Computed values

* CaZnP (C2/m), (110) surface, 11.2 Å film: AM05 (remark: doubtful: it includes the strain energy of another functional's geometry) surface energy per unit area 1.24 J/m²
* orthorhombic ordered Cs<sub>0.5</sub>K<sub>0.5</sub>C(010) surface (#62), 11.7 Å film: PET-MAD-S 1.6+D3(BJ) (machine-learned potential) surface energy per unit area 0.38 J/m²
* hexagonal hafnium gallium tin nitride Hf<sub>4</sub>GaSnN<sub>2</sub>(11-20) surface (#187), 4.8 Å film: r2SCAN+SOC (remark: doubtful: it includes the strain energy of another functional's geometry) surface energy per unit area 1.74 J/m²
* orthorhombic Ca-Ir-Ga compound Ca<sub>2</sub>Ir<sub>2</sub>Ga(100) surface (#71), 6.0 Å film: DFT (r2SCAN) surface energy per unit area 1.31 J/m²
* orthorhombic Hf-Rh-Al compound HfRhAl(001) surface (#62), 11.2 Å film: r2SCAN+SOC (remark: doubtful: it includes the strain energy of another functional's geometry) surface energy per unit area 2.03 J/m²
* triclinic NaPSe<sub>3</sub>(100) surface (#2), 17.6 Å film: DFT (PBEsol) surface energy per unit area 0.14 J/m²
* In3Al2AsSb4 (C2), (100) surface, 19.8 Å film: PET-OMAD-S+D3(BJ) (machine-learned potential) surface energy per unit area 0.88 J/m²
* rhombohedral Co-Ni-Cu compound CoNiCu<sub>3</sub>(11-20) surface (#160), 3.7 Å film: hybrid DFT (HSE06) (remark: doubtful: it includes the strain energy of another functional's geometry) surface energy per unit area 1.58 J/m²
* tetragonal yttrium zinc rhodium germanide YZnRhGe<sub>2</sub>(100) surface (#119), 6.0 Å film: DFT (r2SCAN) surface energy per unit area 1.46 J/m²
* orthorhombic magnesium copper tin selenide MgCu<sub>2</sub>SnSe<sub>4</sub>(010) surface (#31), 14.0 Å film: PET-OMat-S (machine-learned potential) surface energy per unit area 0.48 J/m²
* cubic titanium rhodium boride Ti<sub>2</sub>Rh<sub>6</sub>B(111) surface (#225), 9.0 Å film: HISS (remark: doubtful: it includes the strain energy of another functional's geometry) surface energy per unit area 2.60 J/m²
* fluorite-type AuGa<sub>2</sub>(111) surface, 7.0 Å film: r2SCAN+rVV10 (remark: doubtful: it includes the strain energy of another functional's geometry) surface energy per unit area 0.91 J/m²
* tetragonal zirconium lead oxide ZrPbO<sub>4</sub>(110) surface (#88), 3.7 Å film: DFT (r2SCAN) surface energy per unit area 1.00 J/m²
* trigonal Sr-Y-Zn-Ga compound SrYZn<sub>2</sub>Ga<sub>2</sub>(11-20) surface (#164), 4.4 Å film: hybrid DFT (HSE06) (remark: doubtful: it includes the strain energy of another functional's geometry) surface energy per unit area 1.10 J/m²
* MgCd2Zn2S5 (Cm), (010) surface, 7.9 Å film: DFT (r2SCAN) surface energy per unit area 0.51 J/m²
* MoPt2Cu (P4/mmm), (110) surface, 7.8 Å film: DFT (LDA) (remark: doubtful: it includes the strain energy of another functional's geometry) surface energy per unit area 2.80 J/m²
* rhombohedral potassium magnesium cadmium arsenide KMg<sub>2</sub>Cd<sub>2</sub>As<sub>3</sub>(11-20) surface (#166), 4.4 Å film: SOGGA (remark: doubtful: it includes the strain energy of another functional's geometry) surface energy per unit area 0.50 J/m²
* Mg2ZnN2 (I4/mmm), (110) surface, 6.6 Å film: PET-OMat-S+D3(BJ) (machine-learned potential) surface energy per unit area 0.97 J/m²
* orthorhombic strontium tin sulfide SrSnS<sub>2</sub>(010) surface (#31), 11.8 Å film: hybrid DFT (HSE06) (remark: doubtful: it includes the strain energy of another functional's geometry) surface energy per unit area 0.33 J/m²
* monoclinic IrBi2 (C2/m), (001) surface plane, thickness t = 11.4 Å: vdW-DF (remark: doubtful: it includes the strain energy of another functional's geometry) surface energy per unit area 0.57 J/m²
* monoclinic ordered Cd<sub>0.8</sub>Hg<sub>0.2</sub>Se<sub>0.2</sub>Te<sub>0.8</sub>(010) surface (#8), 9.1 Å film: Stillinger-Weber (force field) surface energy per unit area 0.57 J/m²
* monoclinic Ge<sub>2</sub>SbTe<sub>4</sub>(110) surface (#12), 7.8 Å film: DFT (PBEsol) surface energy per unit area 0.27 J/m²
* monoclinic ordered Hf<sub>0.4</sub>Zr<sub>0.6</sub>C(100) surface (#12), 14.2 Å film: DFT (r2SCAN) surface energy per unit area 3.93 J/m²
* orthorhombic Ba-Al-Sn compound Ba<sub>3</sub>Al<sub>2</sub>Sn<sub>2</sub>(100) surface (#71), 11.4 Å film: DFT (r2SCAN) surface energy per unit area 0.78 J/m²